Q: What does DFT (PBEsol) give for B2 ScIr in Pm-3m?
A: The resistivity times mean free path is 25.1 10⁻¹⁶ Ω m², the resistivity times mean free path, along the best axis is 25.1 10⁻¹⁶ Ω m², the resistivity times mean free path, along the worst axis is 25.1 10⁻¹⁶ Ω m² and the spin polarisation of the current, negative for the minority spin is 0.00 %.

Task: estimate the r2SCAN meta-GGA result for Mg₁₅Ti₂O₁₄NF₄ in P-3m1.
Answer: resistivity times mean free path 74.8 10⁻¹⁶ Ω m², resistivity times mean free path, along the best axis 49.9 10⁻¹⁶ Ω m² and spin polarisation of the current, negative for the minority spin 0.00 %

Q: What does r2SCAN meta-GGA give for FeZn₃ in R-3m?
A: The resistivity times mean free path is 26.5 10⁻¹⁶ Ω m², the resistivity times mean free path, along the best axis is 24.3 10⁻¹⁶ Ω m², the resistivity times mean free path, along the worst axis is 32.5 10⁻¹⁶ Ω m² and the spin polarisation of the current, negative for the minority spin is 33 %.

Q: What does r2SCAN+rVV10 give for K₃C₄S in R-3m?
A: The resistivity times mean free path is 58.2 10⁻¹⁶ Ω m², the resistivity times mean free path, along the best axis is 38.8 10⁻¹⁶ Ω m² and the spin polarisation of the current, negative for the minority spin is 0.00 %.